Relaxed structures from a DFT study of the reaction AsH2C(CH3)3(g) + CH3* → AsHC(CH3)3* + CH4(g) (exchange with a surface group; the molecule's H atom bonds to the surface group's C atom, and the rest of the molecule stays on the surface) at a surface Ga atom on otherwise clean GaAs(110)

They can include metastable forms and reference structures, such as a clean host or a free molecule. Learned potentials proposed many of the starting structures, and made any amorphous part.

A slab (As31C4Ga30H23), relaxed in r2SCAN+rVV10 with the first 24 atoms held:
88
Lattice="11.9806 0 0 0 11.2954 0 0 0 27.5" pbc="T T F"
H 0 0.529 6.033
H 3.994 0.529 6.033
H 7.987 0.529 6.033
H 1.997 3.73 6
H 5.99 3.73 6
H 9.984 3.73 6
H 0 6.176 6.033
H 3.994 6.176 6.033
H 7.987 6.176 6.033
H 1.997 9.378 6
H 5.99 9.378 6
H 9.984 9.378 6
As 0 1.412 7.282
As 3.994 1.412 7.282
As 7.987 1.412 7.282
Ga 1.997 2.824 7.282
Ga 5.99 2.824 7.282
Ga 9.984 2.824 7.282
As 0 7.06 7.282
As 3.994 7.06 7.282
As 7.987 7.06 7.282
Ga 1.997 8.472 7.282
Ga 5.99 8.472 7.282
Ga 9.984 8.472 7.282
Ga 3.994 5.58 9.247
Ga 7.992 5.581 9.246
Ga 11.975 5.578 9.245
Ga 0 11.212 9.236
Ga 4.002 11.206 9.221
Ga 7.978 11.215 9.238
As 1.995 4.165 9.288
As 5.993 4.169 9.287
As 9.983 4.158 9.293
As 1.998 9.804 9.298
As 5.992 9.793 9.307
As 9.981 9.812 9.293
As 3.997 1.318 11.231
Ga 1.984 2.719 11.237
Ga 6.003 2.732 11.241
As 7.987 1.302 11.272
As 11.974 1.299 11.268
Ga 9.981 2.729 11.258
As 3.999 6.969 11.269
As 7.994 6.976 11.263
As 11.97 6.982 11.261
Ga 1.998 8.385 11.276
Ga 5.998 8.395 11.307
Ga 9.977 8.41 11.276
As 1.995 4.213 13.188
As 6.009 4.221 13.202
As 9.973 4.182 13.232
Ga 4.043 11.132 13.192
Ga 11.962 5.611 13.314
As 6.004 9.716 13.349
As 1.996 9.796 13.299
As 9.967 9.81 13.306
Ga 7.939 11.207 13.327
Ga 11.977 11.216 13.327
Ga 4.008 5.646 13.36
Ga 7.999 5.661 13.353
Ga 9.977 2.372 14.805
Ga 1.781 2.472 14.79
Ga 6.198 2.473 14.808
Ga 2.014 7.93 14.864
Ga 9.941 7.945 14.872
As 3.988 1.454 15.106
Ga 5.977 8.267 15.393
As 8.025 1.137 15.518
As 11.94 1.138 15.516
As 4.001 6.761 15.5
As 7.958 6.77 15.507
As 11.969 6.774 15.483
H 4.041 0.525 16.293
As 5.922 9.869 17.257
H 7.42 9.776 17.501
H 5.651 6.77 18.029
H 3.493 8.131 18.022
H 7.103 7.413 18.807
C 6.014 7.372 18.865
C 3.876 8.683 18.884
C 5.399 8.764 18.869
H 3.42 9.677 18.89
H 5.745 6.847 19.79
H 3.541 8.157 19.785
C 5.89 9.548 20.085
H 6.979 9.619 20.102
H 5.484 10.561 20.105
H 5.572 9.039 21.002
